PbBiAsO₅ [P-1]
functional: r²SCAN+rVV10
volume: 15.4 Å3/atom

La₃Ni₂N₃Sb₂ [I4/mmm]
functional: DFT-r2SCAN
volume: 18.3 Å3/atom

Mg₃LaY₂Ag₃ [Amm2]
functional: BEEF-vdW
volume: 25.0 Å3/atom

Pt₂Cu [I4/mmm]
functional: r²SCAN+SOC
volume: 14.1 Å3/atom

FeCo4Ni8 [C2/m]
functional: DFT-r2SCAN
volume: 10.7 Å3/atom

K2VBr6 [C2/m]
functional: DFT-r2SCAN
volume: 30.8 Å3/atom

CrBr₂ [P4₂/mnm]
functional: SevenNet-0 (machine-learned potential)
volume: 29.7 Å3/atom

ordered Ba₂SrAl₀.₅Ga₀.₅O [I4/mmm]
functional: HISS
volume: 30.7 Å3/atom

Ni3Sn-type La₃Al
functional: DFT-r2SCAN
volume: 30.9 Å3/atom

BaPtGaSnGe [Aem2]
functional: DFT-r2SCAN
volume: 23.5 Å3/atom

Sc₂Rh₃Sn₂ [Cm]
functional: DFT-HSE06
volume: 18.0 Å3/atom

Mg₄SnSeS₂Te₂ [Pm]
functional: DFT-r2SCAN
volume: 22.9 Å3/atom